DFT results

Si(100)-(2×1):H,NH2 (one of each per dimer, NH2 at the same end of every dimer in a row), band of the symmetric N-H stretch of NH2 bonded to Si (2 modes per cell) at the reacting site after the step N-H* + HfCl4 → N-HfCl3* + HCl, 1.2 nm² cell by rev-vdW-DF2 (remark: the product may have lower forms) => mean harmonic wavenumber weighted by IR intensity 3381 cm-1
CH3N(C)CHCN(CH)CH3* → CH3N(C)CHCN(C)CH3* + H* on Co(0001) by r2SCAN+rVV10//rev-vdW-DF2 (remark: the same calculation in rev-vdW-DF2 missed its lab check) => forward activation barrier from the adsorbed reactant 0.51 eV
reaction H2* + O* → OH* + H* on Mo/N-terminated β-Mo2N(001) by r2SCAN+rVV10//rev-vdW-DF2 (remark: not checked against measurements) => energy change of the surface reaction, each species adsorbed on its own 0.01 eV
monoclinic HfO2 in P21/c, As on O's site, on the O site with 3 Hf neighbours at a mean 2.08 Å, net spin 0 μB at charge +7 and 1 μB at charge +6 by DD-r2SCAN + one-dimensional multiphonon theory with HSE06 coupling (remark: it has rearranged away from the named sites; one charge is never the lowest (negative U); an unsure charge correction; the carrier changes its orbital on the way; one vibration describes it poorly; from an extrapolated curve; other routes probably dominate; such values missed their lab check badly, and real capture can be far faster) => σn (direct multiphonon, 300 K, q = +7) 9.3e-17 cm²
amorphous In-Ga-Zn-O (In:Ga:Zn = 1:1:2), In atom (neighbours O at 2.07, 2.12, 2.12, 2.18 and 2.18 Å; nearest metal Zn at 2.91 Å; 4.66 Å from the defect) at an O vacancy holding one H (charge 0; as H on metal; the missing O was bonded to 1 Ga and 3 Zn; nearest metals Zn at 1.8 Å, Ga at 1.8 Å, Zn at 2.9 Å, Zn at 3.4 Å and Zn at 3.4 Å) by LAK on r2SCAN geometries (remark: a learned potential made the glass; this form is never the stable one in HSE06) => s-channel spin population in the atom's projector augmented-wave sphere 0.001 electrons, p-orbital spin population in the atom's PAW sphere 0.002 electrons, d spin density integrated over the atom's PAW sphere 0.001 electrons
gaseous CoOCp(CO) by r2SCAN-D4//ωB97X-D3(BJ) (remark: the singlet is spin-contaminated, so the true gap may be twice this; a species has a lower, rearranged form) => E(singlet) − E(triplet) 31.0 kJ mol⁻¹
pristine Cu(111), C atom (bonded to H, C and N; one of 2 alike) of intact adsorbed 1,3-dimethylimidazol-2-ylidene, coverage 1.14 per nm² by PBEsol ΔSCF on r2SCAN+rVV10 geometries (remark: its lab check passed, but had no case like this; the hole is probably overscreened in this small cell; a charge-transfer final state, so the main line may lie higher) => C 1s core-level binding energy relative to EF (calibrated against one experimental peak) 286.14 eV
wurtzite-structure (B4) CoO(0001) with 5.7 bridging OH per nm², standing in for the native oxide of cobalt, HfCl4 adsorbed on a full inhibitor layer of acetic acid (bound by AcOH + OH* → C2H3O2* + H2O; 5.7 per nm²), 1.40 nm² cell by transition-state theory on r2SCAN+rVV10 (remark: not checked against measurements; with estimated vibrations) => log10 of the rate constant for non-dissociative desorption in s⁻¹ at 150 °C 12.2
amorphous In-Ga-Zn-O (In:Ga:Zn = 10:1:1), O atom (bonded to 3 In; 2.59 Å from the defect) at an O vacancy (charge 0; the missing O was bonded to 3 In; nearest metals In at 1.8 Å, In at 1.8 Å, In at 3.0 Å, In at 3.2 Å and In at 3.5 Å) by LAK on r2SCAN geometries (remark: such values missed their lab check; a learned potential made the glass) => ¹⁷O quadrupolar coupling constant C_Q 2.70 MHz
an adlayer of CHC on Ni-terminated δ-Ni2Si(100) (axes b < a < c), 1.05 nm² cell by rev-vdW-DF2 (remark: the surface itself rearranges; at best metastable in rev-vdW-DF2) => φ (coverage 11.5 nm⁻²) 3.44 eV, average net Bader charge on each adsorbate at 11.5 nm^-2 -1.09 e
gas-phase ligand exchange between Co(CH2CHCH2)(CO)3 and SiH2Cl2 to form CoH(CO)3 and SiHCl2CH2CHCH2 by ωB97X-D3(BJ) => length of the newly formed Co–H bond in the first product 1.50 Å, Mayer bond order of the first product's new cobalt–hydrogen bond 0.70, Hirshfeld stockholder charge on the first product's cobalt atom -0.07 e, r_Si–C (new bond in product 2) 1.86 Å, second-product Mayer bond order for the newly created Si–C bond 1.08, Hirshfeld charge at the Si center of the second product 0.36 e
[MnF2(H2O)4]+ (solvent: water), octahedral, quintet by ωB97M-V/SMD//B3LYP-D4 with no outer waters => manganese–fluorine Wiberg bond order (WBO) 0.55, smallest Mn–O(water) Wiberg bond index (WBI) 0.21, maximum manganese–water bond order (Wiberg) 0.22
zinc-blende aluminum monophosphide, Mo_Al center by r2SCAN with HSE06 band edges => no-phonon line energy for hole trapping by the defect in charge state 0 1.62 eV, relaxation energy E_rel (hole capture, initial charge 0) 0.24 eV, mean phonon energy ħω for hole capture at q = 0 41 meV, S (Huang–Rhys, lower bound) for h⁺ capture at q = 0 6.0, classical energy barrier for hole capture by multiphonon emission at charge 0 1.92 eV, full width at half maximum of the emission band at room temperature for hole capture at charge 0 0.29 eV
cubic SiC (carborundum) in F-43m, in tension along [110], other stresses relaxed by RPBE (remark: the same calculation in r2SCAN missed its lab check) => ideal tensile strength (first maximum of the true stress) 50.9 GPa
Sn-doped t-ZrO2 (P42/nmc, 25% Sn on cation sites), stress-free, one quasi-random Zr24Sn8O64 cell by r2SCAN+rVV10 (remark: the tetragonal cell is distorted, and is tetragonal only on average) => average QTAIM atomic charge of Sn 2.59 e, average QTAIM atomic charge of Zr 2.70 e, average QTAIM atomic charge of O -1.33 e
amorphous InGaZnO4, O atom (bonded to 1 Ga and 2 Zn; 2.82 Å from the defect) at interstitial H (charge -1; as H on metal; nearest metals In at 1.8 Å, Zn at 2.0 Å, Ga at 2.9 Å, Ga at 3.0 Å and Ga at 3.2 Å) by r²SCAN (remark: such values missed their lab check; a learned potential made the glass; usually not the lowest form at this charge; includes a lasting rearrangement of the glass) => ¹⁷O quadrupolar coupling constant C_Q 3.66 MHz, EFG tensor asymmetry 0.88
wurtzite aluminium nitride in P6_3mc, N_Al center, in its lowest form at each charge by HSE06 (remark: not checked against measurements) => Ω_rel at q = 0 -6.1 Å³, dE_f/dε for biaxial strain in the (001) plane, tension positive, q = 0 61 meV/%, dE_f/dε for uniaxial stress ∥ [100] (ε > 0 in tension, q = 0, min. over orientations) -27 meV/%, dE_f/dε for uniaxial stress ∥ [100] (ε > 0 in tension, q = 0, max. over orientations) 119 meV/%
clean Si(001)-2×1, reaction AsH2C(CH3)3(g) → AsHC(CH3)3* + H* (dissociative adsorption; AsHC(CH3)3 goes to the Si atom and H to the Ge atom) at the two atoms of one dimer (bare Si and bare Ge), 2.36 nm² cell by r2SCAN+rVV10 (remark: this method missed its lab check on barriers) => energy barrier measured from the adsorbed state 0.70 eV, ETS relative to separated reactants -0.87 eV, activation energy of the reverse reaction 1.31 eV
hexagonal close-packed elemental ruthenium by rev-vdW-DF2 => minimum Ru-Ru distance 2.649 Å
monoclinic Ru4Al13 in C2/m by rev-vdW-DF2 => minimum Al-Al distance 2.603 Å, minimum Al-Ru distance 2.460 Å, minimum Ru-Ru distance 3.193 Å
gaseous HfF4(AsH3), name: (arsine)tetrafluorohafnium by B2GP-PLYP-D3(BJ)//ωB97X-D3(BJ) (remark: not checked against measurements) => vertical IP 11.47 eV, adiabatic IP (cation fragments into a weakly bound complex) 9.66 eV, adiabatic electron affinity Eea 0.27 eV, anion vertical detachment energy 1.46 eV
gaseous Mg(OH)2, name: dihydroxomagnesium by r2SCAN-D4//ωB97X-D3(BJ) (remark: not checked against measurements) => vertical IP 9.82 eV, adiabatic IP 9.90 eV, adiabatic electron affinity Eea 0.43 eV, anion vertical detachment energy 0.93 eV
aqueous species Ge(H2SiO4)(OH)4²⁻, trigonal bipyramidal, singlet, ligand bound by 1 O, protonated at O ×2; ligand, in any protonation state: silicate by ωB97M-V/SMD//B3LYP-D4 with no outer waters => HOMO eigenvalue -9.372 eV, ε_LUMO (orbital may be diffuse) 0.717 eV, continuum solvation energy -859.5 kJ mol⁻¹, dipole moment μ about the centre of mass 4.96 D
reaction of the HF2⁻ anion with GeF3–OGe(OH)3 (model compound for GeO2) that cleaves the Ge–O linkage in water, 3 further explicit waters, etchant at 1 mol/L, an alternative to the lowest path found, associative path by PBE0-D3(BJ)/SMD//B3LYP-D4 (remark: this method missed its lab check; rough, as a constrained structure stands in for a saddle) => Δ‡G at 25 °C (greatest increase from the reactants or any preceding local minimum) 47.5 kJ mol⁻¹
fcc gold(111) / fcc copper(111), listed from the bottom up, matched at 3:4 surface cells, strained by up to 0.1%, each crystal's close-packed rows turned from the last one's by 30° by r2SCAN + Landauer transport (remark: this method missed its lab check; an idealized interface) => resistance-area product 0.266 fΩ m², average reflection probability R for electrons incident from the lower Au side 9.15 %, R̄ (incident from top Cu) 31.6 %, area-normalized Landauer conductance 0.7640 ×10¹⁵ S/m²
LaF3(0001), reaction La* + 3 F* + Si(CH3)3(OCH3)(g) → La vacancy + LaF2(OCH3)(g) + SiF(CH3)3(g) at a top La atom (originally bonded to 9 F), 1.33 nm² cell by RPBE//r2SCAN+rVV10 (remark: r2SCAN+rVV10 missed its lab check on which materials etch) => overall reaction energy per atom removed 3.08 eV
elementary step MoO2I2* + Si* → MoO2I* + SiI* on Mo(321) by harmonic transition-state theory on optB88-vdW//rev-vdW-DF2 (remark: the same calculation in rev-vdW-DF2 missed its lab check on barriers; no saddle, and the path may rise further) => log10(kf/s⁻¹) at 200 °C, per site at unit coverages -8.0, log10(kf/s⁻¹) at 300 °C, per site at unit coverages -4.3, log10(kf/s⁻¹) at 400 °C, per site at unit coverages -1.6
pair of neutral O and Ca atoms in vacuum, lowest electronic state found, spin-unrestricted by scalar-relativistic PBE0 (remark: unlike r2SCAN's) => number of spin-up minus spin-down electrons with the atoms 0.125 Å apart 2, number of spin-up minus spin-down electrons with the atoms 0.15 Å apart 2, number of spin-up minus spin-down electrons with the atoms 0.2 Å apart 2, number of spin-up minus spin-down electrons with the atoms 0.25 Å apart 2, number of spin-up minus spin-down electrons with the atoms 0.3 Å apart 2, number of spin-up minus spin-down electrons with the atoms 0.35 Å apart 2
amorphous Ir65Si35, melt-quenched by r2SCAN on PBEsol geometries (remark: not fully relaxed; a learned potential made the glass) => electronic density of states at the Fermi energy 0.51 states/(eV atom)
calcium-doped ZrO2 in the polar Pca2_1 phase, Ca on 3.12% of cation sites with compensating V_O on 1.56% of O sites, clamped to the polar phase's (001) plane at +1% biaxial strain, in its own lowest orientation, one quasi-random Zr31CaO63 cell by HSE06 on r2SCAN+rVV10 geometries (remark: not checked against measurements) => theoretical energy band gap (counting any defect levels) 5.04 eV
Sc in place of one Al atom in the top plane of the Al/Sc-terminated Al3Sc(111) surface by r2SCAN+rVV10 on rescaled rev-vdW-DF2 geometries (remark: the same calculation in rev-vdW-DF2 missed its lab check on pure metals) => Sc_Al defect formation energy with chemical potentials from solid Sc and solid Al 0.26 eV, E_segr from a like site at 4.9 Å depth to this site (negative if exothermic) -0.57 eV
gas-phase dissociative ionization e⁻ + MoO2Cl2(NHMe2) → MoOCl2(NHMe2) + O⁺ + 2 e⁻ by ωB97M-V//ωB97X-D3(BJ) (remark: not checked against measurements; a ground state's spin is unsure) => 0 K thermochemical limit for the reaction 19.08 eV